DFT results

formula & symmetry & case & functional & cell volume per atom [Å³ per atom] \\
\hline
WMo2N3 & P-6m2 & +2% biaxial strain in the (11-20) plane & PET-OMat-S (machine-learned potential) & 10.4 \\